Calculated properties

Formula, Case, Functional, Remark, Result
H-covered Si(100)-(2×1) at 1 ML (one H per dimer atom), "reaction Si-H* + HfI4 → Si-HfI3* + HI (ligand exchange on a hydrogen-ended surface), 1.18 nm² slab cell", transition-state theory on HSE06-D3(BJ)//r2SCAN+rVV10, not checked against measurements, log10 of the rate constant in s⁻¹ from the adsorbed state at 300 °C 0.8; log10 of the rate constant in s⁻¹ from the adsorbed state at 400 °C 2.7
otherwise clean Si(001)-(2×1) with one subsurface Ge atom directly below the reaction site, "reaction SiH2Cl* → SiH2* + Cl* (decomposition of an adsorbed fragment; the group's Cl moves to a surface Si atom that is three or more bonds from its site, and its Si atom bonds to a surface Si atom that is two bonds from its site) at the two atoms of one dimer (Si-SiH2Cl and Si-Cl), 2.36 nm² slab cell", transition-state theory on RPBE//r2SCAN+rVV10, "r2SCAN+rVV10 missed its lab check on barriers; a state with two lone dangling bonds may have a lower, spin-polarized form", base-10 logarithm of the barrier-crossing rate constant in s⁻¹ at 400 °C 5.7; base-10 logarithm of the barrier-crossing rate constant in s⁻¹ at 600 °C 7.1; base-10 logarithm of the barrier-crossing rate constant in s⁻¹ at 800 °C 8.0; base-10 logarithm of the barrier-crossing rate constant in s⁻¹ at 1000 °C 8.6
SiO2(101) surface (α-cristobalite) bearing 4.9 OH/nm² as single silanols, "reaction O-SiMe3* + O3 → O-SiMe2(CH2-OOOH)* (oxidant's insertion; following O-H* + SiMe3(NMe2) → O-SiMe3* + HNMe2; the grafted Si is bonded to one O of the surface), 1.63 nm² slab cell", transition-state theory on r2SCAN+rVV10, not checked against measurements; a spin crossing wasn't calculated; one determinant describes ozone poorly, log10 of the rate constant in s⁻¹ from the adsorbed state at 300 °C 7.9; log10 of the rate constant in s⁻¹ from the adsorbed state at 400 °C 8.6